Simulation summary

Calculations on Hf(NEtMe)4 adsorbed on hydroxylated monoclinic HfO2(-111), with 2.3 terminal OH, 2.3 bridging OH and 2.3 H2O per nm² (molecularly adsorbed at 0.76 per nm²) with r²SCAN+rVV10 (remark: at best metastable, as a reacted form is lower in r2SCAN+rVV10; a bond of the surface opens) yield a surface preparation energy (distortion to the adsorption geometry) of 0.86 eV, a deformation energy of the adsorbate of 1.50 eV, an adsorbate-slab interaction energy, excluding deformation energies of -3.74 eV and a dispersion component of the adsorption energy from the nonlocal correlation functional of -1.20 eV. Calculations on an N atom (in C4H13N2OSn; bonded to 2 C and Sn) of the adsorbed product of the step O-Sn(NMe2)3* + H2O → O-Sn(NMe2)2(OH)* + HNMe2 (earlier: Sn(NMe2)4 binds at O-H and loses NMe2 as HNMe2) on amorphous InGaZnO4 surface at a coverage of 6.9 OH per nm² (adsorption density 0.86 nm⁻²) with r²SCAN ΔSCF on r²SCAN+rVV10 geometries (remark: not checked against measurements; one small patch, and a learned potential made the glass; the surface is metastable, as it has a lower form; the product may have lower forms) yield a shift in N 1s binding energy from that of N bonded to 2 C and Sn in tetrakis(dimethylamido)tin(IV) vapour of -1.34 eV, an initial-state contribution to the N 1s core-level shift relative to N bonded to 2 C and Sn in gas-phase Sn(NMe2)4 of -0.47 eV and a final-state (screening) part of the N 1s shift relative to N bonded to 2 C and Sn in gaseous Sn(NMe2)4 of -0.87 eV. Calculations on N on O's site near the interface of SiO2 on Si(001) (0.3 Å into the Si from interface 2, at a site bonded to 2 Si) with HSE (remark: one site in one model; includes a wider rearrangement of the stack; its depth differs with its charge; this method missed its lab check) yield a thermodynamic charge-state transition energy (+1/0) from the top of the silicon valence band of 0.11 eV, a (+1/0) charge transition level below the CBM of Si of 1.02 eV, an ε(+1/0) − E_VBM, a-SiO2 of 3.97 eV and a conduction band minimum of amorphous SiO2 minus the (+1/0) charge transition level of 3.50 eV. With DD-PBE0, we obtain for H_i in a-In-Sn-Zn-O (In:Sn:Zn = 4:1:1) (simulation cell of 150 atoms, sample ID 2) (remark: a learned potential made the glass; not checked against measurements) a (+1/-1) transition level below the conduction band minimum (most stable site for each charge state, hydride only for charge -1) of -0.99 eV and an energy of the conduction band minimum relative to the (+1/-1) transition level, between each charge state's most favourable site of -0.80 eV.